Computed values

Formula	Space group	Theory	Remark	Photon energy hν at the 1 per micron onset of direct absorption [eV]	Calculated onset energy in excess of the band gap Eg [eV]	Photon energy hν at the 10 per micron onset of direct absorption [eV]	Direct optical absorption coefficient α at λ = 589 nm [per μm]	Ideal solar cell efficiency for a 0.5 μm thick absorber with direct absorption only [%]
monoclinic Zr₂TiSnO₈	P2	r2SCAN shifted to the HSE06 gap	-	4.78	0.16	5.13	0.00	0.0
monoclinic LiHfF₅	C2/c	r2SCAN shifted to the HSE06 gap	-	9.46	0.18	9.70	0.00	0.0
monoclinic Rb₃ErAc₂Se₆	C2/m	r2SCAN+rVV10 shifted to the HSE06 gap	4f levels left out	3.44	0.32	3.62	0.00	1.4
orthorhombic KCaBr₂Cl	Cmcm	r2SCAN+rVV10 shifted to the HSE06 gap	-	6.29	0.33	6.64	0.00	0.0
monoclinic NaCa₂YCl₈	P2/m	r2SCAN+rVV10 shifted to the HSE06 gap	-	6.35	0.12	6.56	0.00	0.0
monoclinic manganese pyrophosphate	P2₁/c	r2SCAN+U shifted to the HSE06 gap	-	6.00	0.86	7.57	0.00	0.0
monoclinic SrCa₂MnCl₈	P2/m	r2SCAN+U+rVV10 shifted to the HSE06 gap	-	6.31	0.65	6.65	0.00	0.0
NaLi3V4O12	C2	r2SCAN shifted to the HSE06 gap	-	4.74	0.09	4.84	0.00	0.0
trigonal Ba₃CeNi₂O₈	P3̄m1	r2SCAN+U shifted to the HSE06 gap	-	3.12	0.17	3.45	0.00	3.0
rhombohedral ZrHSI	R3m	r2SCAN+rVV10 shifted to the HSE06 gap	-	2.85	0.29	2.93	0.00	5.7
monoclinic K₃CaHP₂O₈	C2/m	r2SCAN shifted to the HSE06 gap	-	8.31	1.41	8.64	0.00	0.0
rhombohedral ThPuO₄	R3̄m	r2SCAN shifted to the HSE06 gap	-	3.40	0.44	3.48	0.00	1.5